borophosphosilicate glass (Si28B6P4O75, B:P:Si = 3:2:14), reaction P-O + CH3OH → P-OCH3 + H-O of one molecule with one P-O bond, at one 1.58 Å bond picked for a low transition state, with the attacked P bonded to 4 O, and the leaving O to 1 P and 1 Si at an angle of 137° to the bond; r2SCAN+rVV10 (remark: the glass is a bond-switching model); calculated supercell bandgap at the Γ point prior to insertion of the molecule 5.71 eV; calculated Eg (supercell, Γ, pre-reaction complex) 5.13 eV; calculated band gap Eg of the simulation cell (Γ point, product) 5.77 eV
La2Si2O7 (amorphous), reaction Si-O + HF → Si-F + H-O of one molecule with one Si-O bond, at one 1.61 Å bond picked for a low transition state, with the attacked Si bonded to 4 O, and the leaving O to 1 Si and 2 La at angles of 121° and 125° to the bond; PBE0-D3(BJ) on r2SCAN+rVV10 geometries (remark: a learned potential made the glass; the attacked bond doesn't fully break); calculated Eg (Γ point, TS) 7.04 eV; calculated band gap Eg of the simulation cell (Γ point, product) 7.05 eV
amorphous hydrogenated silicon with 10 at.% hydrogen content (simulated as H12Si108), reaction Si-Si + HBr → Si-Br + H-Si of one molecule with one Si-Si bond, at one 2.33 Å bond picked for a low transition state, with the attacked Si bonded to 4 Si, and the leaving Si to 4 Si at angles of 89°, 111° and 134° to the bond; PBE0-D3(BJ) on r2SCAN+rVV10 geometries (remark: a learned potential made the glass; the attacked bond doesn't fully break); calculated Eg (Γ point, TS) 2.33 eV; calculated band gap Eg of the simulation cell (Γ point, product) 2.35 eV
Ga2O3 (amorphous), reaction Ga-O + HF → Ga-F + H-O of one molecule with one Ga-O bond, at one 1.84 Å bond picked for a low transition state, with the attacked Ga bonded to 4 O, and the leaving O to 3 Ga at angles of 94° and 118° to the bond; PBE0-D3(BJ) on r2SCAN+rVV10 geometries (remark: a learned potential made the glass; the attacked bond doesn't fully break); calculated Eg (Γ point, TS) 4.64 eV; calculated band gap Eg of the simulation cell (Γ point, product) 4.59 eV
Zr2Al2O7 (amorphous), reaction Al-O + HCl → Al-Cl + H-O of one molecule with one Al-O bond, at one 1.78 Å bond picked for a low transition state, with the attacked Al bonded to 4 O, and the leaving O to 1 Al and 2 Zr at angles of 93° and 104° to the bond; PBE0-D3(BJ) on r2SCAN+rVV10 geometries (remark: a learned potential made the glass; the molecule falls apart with no barrier; the attacked bond doesn't fully break); calculated band gap Eg of the simulation cell (Γ point, product) 5.73 eV
ZnSnO3 (amorphous), reaction Sn-O + HF → Sn-F + H-O of one molecule with one Sn-O bond, at one 2 Å bond picked for a low transition state, with the attacked Sn bonded to 5 O, and the leaving O to 2 Sn and 1 Zn at angles of 126° and 132° to the bond; PBE0-D3(BJ) on r2SCAN+rVV10 geometries (remark: a learned potential made the glass); calculated supercell bandgap at the Γ point prior to insertion of the molecule 3.13 eV
TiO2 (amorphous), reaction Ti-O + HCl → Ti-Cl + H-O of one molecule with one Ti-O bond, at one 1.92 Å bond picked as typical, with the attacked Ti bonded to 6 O, and the leaving O to 3 Ti at angles of 102° and 160° to the bond; PBE0-D3(BJ) on r2SCAN+rVV10 geometries (remark: a learned potential made the glass); calculated supercell bandgap at the Γ point prior to insertion of the molecule 4.96 eV